Calculated properties

monoclinic RuK4O5 (C2) by DFT-r2SCAN => energy above hull 25 meV/atom, cohesive energy 3.87 eV/atom, density 3.12 g/cm³